Simulation summary

When an O atom (bonded to 2 In, 1 Ga and 1 Zn; 3.28 Å from the defect) at an O vacancy holding two H (charge +2; as one H on metal and a hydroxyl; the missing O was bonded to 2 Ga and 1 Zn; nearest metals Ga at 2.0 Å, Zn at 2.1 Å, Ga at 2.5 Å, Ga at 3.1 Å and In at 3.4 Å) in am-InGaZnO4 is calculated with LAK on r2SCAN geometries (remark: such values missed their lab check; a learned potential made the glass), the C_Q(¹⁷O) is -2.50 MHz.